TM run on Ag1 Au2 Ca3 Tl3 (P-62m, no. 189), +3% biaxial strain in the (0001) plane, other dimensions held finished: calculated energy gap = 0.0 eV